the gas-phase dissociative ionization e⁻ + TaCl4Br → TaCl3Br + Cl⁺ + 2 e⁻; r2SCAN-D4//ωB97X-D3(BJ) (remark: not checked against measurements); 0 K thermochemical threshold energy 16.78 eV
gas-phase DEA reaction SiHF + e⁻ → SiF⁻ + H; CCSD(T)//ωB97X-D3(BJ) (remark: not checked against measurements); 0 K thermochemical threshold energy 2.33 eV
the gas-phase dissociative ionization e⁻ + InMe2(OSiH3) → InMe(OSiH3)⁺ + CH3 + 2 e⁻; ωB97M-V//ωB97X-D3(BJ) (remark: not checked against measurements); 0 K thermochemical threshold energy 9.41 eV
the gas-phase dissociative ionization e⁻ + GaMe3(AsH3) → GaMe2(AsH3) + CH3⁺ + 2 e⁻; CCSD(T)//ωB97X-D3(BJ) (remark: not checked against measurements); 0 K thermochemical threshold energy 13.09 eV
gas-phase dissociative ionization e⁻ + GeMe2Br2 → GeMe2Br + Br⁺ + 2 e⁻; PBE0-D3(BJ)//ωB97X-D3(BJ) (remark: not checked against measurements); 0 K thermochemical threshold energy 15.36 eV
gas-phase dissociative electron attachment e⁻ + c-C5F8 → C5F7 (SMILES F[C]1C(F)=C(F)C(F)(F)C1(F)F) + F⁻, parent molecule: octafluorocyclopentene; r2SCAN-D4//ωB97X-D3(BJ) (remark: not checked against measurements); 0 K thermochemical threshold energy 1.06 eV
gas-phase dissociative ionization e⁻ + InMe(NHMe) → In(NHMe) + CH3⁺ + 2 e⁻; CCSD(T)//ωB97X-D3(BJ) (remark: not checked against measurements); 0 K thermochemical threshold energy 10.58 eV
gas-phase ion-pair formation e⁻ + BF3(PMe3) → BF2(PMe3)⁺ + F⁻ + e⁻; PBE0-D3(BJ)//ωB97X-D3(BJ) (remark: not checked against measurements); 0 K thermochemical threshold energy 8.41 eV
appearance of H⁺ from gaseous CH$_{3}$CHF under electron impact (co-products: C$_{2}$H$_{3}$F + 2 e⁻), parent molecule: 1-fluoroethyl radical; ωB97M-V//ωB97X-D3(BJ) (remark: not checked against measurements); 0 K thermochemical threshold energy 14.98 eV
dissociative ionization of gaseous InH$_{2}$(NH$_{3}$) to InH$_{2}$⁺ + NH$_{3}$ + 2e⁻ by electron impact; r2SCAN-D4//ωB97X-D3(BJ) (remark: not checked against measurements); 0 K thermochemical threshold energy 7.42 eV
gas-phase dissociative electron attachment e⁻ + GeCl2(OEt) → GeCl(OEt) + Cl⁻; r2SCAN-D4//ωB97X-D3(BJ) (remark: not checked against measurements); 0 K thermochemical threshold energy -1.51 eV
gas-phase ion-pair formation e⁻ + SnCl(OEt) → SnCl⁻ + OEt⁺ (rearranged) + e⁻; ωB97M-V//ωB97X-D3(BJ) (remark: not checked against measurements); 0 K thermochemical threshold energy 8.35 eV
the gas-phase dissociative electron attachment e⁻ + MnF2 → MnF⁻ + F; B2GP-PLYP-D3(BJ)//ωB97X-D3(BJ) (remark: not checked against measurements); 0 K thermochemical threshold energy 4.36 eV
the gas-phase dissociative ionization e⁻ + WMe4 → WMe3 + CH3⁺ + 2 e⁻; r2SCAN-D4//ωB97X-D3(BJ) (remark: not checked against measurements); 0 K thermochemical threshold energy 13.03 eV
reaction Ga(OH)$_{3}$(g) + e⁻ → Ga(OH)$_{2}$(g) + OH⁺(g) + 2e⁻; B2GP-PLYP-D3(BJ)//ωB97X-D3(BJ) (remark: not checked against measurements); 0 K thermochemical threshold energy 17.28 eV
the gas-phase dissociative electron attachment e⁻ + ZrO(OH)2 → Zr(OH)2 + O⁻; CCSD(T)//ωB97X-D3(BJ) (remark: not checked against measurements; a ground state's spin is unsure); 0 K thermochemical threshold energy 6.21 eV
gas-phase dissociative electron attachment e⁻ + AlMe(hfac) → Al(hfac) + CH3⁻, hfac: hexafluoroacetylacetonato; ωB97M-V//ωB97X-D3(BJ) (remark: not checked against measurements); 0 K thermochemical threshold energy 2.94 eV
gas-phase dissociative ionization e⁻ + ZnMe(OSiMe3) → ZnMe⁺ + OSiMe3 + 2 e⁻; r2SCAN-D4//ωB97X-D3(BJ) (remark: not checked against measurements); 0 K thermochemical threshold energy 11.87 eV
the gas-phase dissociative ionization e⁻ + SnCl2(NMe2) → SnCl2⁺ + NMe2 + 2 e⁻; PBE0-D3(BJ)//ωB97X-D3(BJ) (remark: not checked against measurements); 0 K thermochemical threshold energy 10.90 eV
gas-phase ion-pair formation e⁻ + MoCl(OMe) → Mo(OMe)⁺ + Cl⁻ + e⁻; CCSD(T)//ωB97X-D3(BJ) (remark: not checked against measurements); 0 K thermochemical threshold energy 7.90 eV
gas-phase ion-pair process e⁻ + MoF$_{3}$(NH$_{2}$) → MoF$_{3}$⁺ + NH$_{2}$⁻ + e⁻; r2SCAN-D4//ωB97X-D3(BJ) (remark: not checked against measurements); 0 K thermochemical threshold energy 11.72 eV
the gas-phase dissociative electron attachment e⁻ + SiH2(OH2) → SiH2⁻ + H2O; PBE0-D3(BJ)//ωB97X-D3(BJ) (remark: not checked against measurements); 0 K thermochemical threshold energy -0.60 eV
the gas-phase dissociative electron attachment e⁻ + SbHBr → SbH + Br⁻; r2SCAN-D4//ωB97X-D3(BJ) (remark: not checked against measurements); 0 K thermochemical threshold energy -0.63 eV
the gas-phase dissociative electron attachment e⁻ + InMe(NH3) → InMe⁻ + NH3; r2SCAN-D4//ωB97X-D3(BJ) (remark: not checked against measurements); 0 K thermochemical threshold energy 0.07 eV